compound & system & functional & remark & segregation energy from its most stable form, off the lattice sites beside an empty Si site, in bulk NiSi2 (negative if bound) (most stable site) [eV] \\
\hline
C substituting for Si at the coincidence interface of Si-terminated NiSi2(111) with Si-terminated 3C-SiC(111) & one solute atom per 1.13 nm², matched at 9:13 surface cells, rotated by 13.9°, SiC strained by 2.9% and 2.9% & DFT (PBEsol) & not checked against measurements; an idealized interface, with no sites tried inside the SiC; the solute relaxes over 1 Å off that site & -1.64 \\